| crystal | space group | case | theory | result |
|---|---|---|---|---|
| Rb2PbO3 | Cmcm | +0.8% uniaxial strain along [100] | HSE06@PBE | theoretical bandgap 2.8 eV |
| GaAl3S6 | R3 | -0.8% biaxial strain in the (0001) plane | PET-OMat-S (machine-learned potential) | mean atomic volume 18 Å^3/atom |
| Pt2S2SeTe | P3m1 | - | optB86b-vdW | theoretical bandgap 0.0 eV |
| La2ScAlO6 | R-3 | +1.6% biaxial strain in the (0001) plane, other dimensions held | GGA-PBEsol | theoretical minimum direct band gap 4.204 eV |
| Sn2BiTaO6 | Pmm2 | - | rev-vdW-DF2 | mean atomic volume 17 Å^3/atom |
| GeSc2Te4 | - | freestanding sheet, +1.2% biaxial strain in its plane | rev-vdW-DF2 | avg. NN distance rNN 2.852 Å; thickness t measured between outermost atomic centres 10.87 Å; minimum first-shell coordination distance d_min of Te 2.791 Å; distance from tellurium to the furthest atom in its first coordination sphere 3.043 Å |
| Ag3Cd | P63/mmc | +1.5% uniaxial strain along [0001], other dimensions held | GGA-PBE | near-Fermi-level density of states (DOS, window half-width ≈ 0.2 eV) 0.232 states/eV per atom; strain-induced change in total energy 2.341 meV per atom; uniaxial stress (+ tensile, − compressive) 2.611 GPa |
| MgCu2TiO4 | C2/m | +2% biaxial strain in the (100) plane | DFT-LDA | theoretical bandgap 0.9 eV |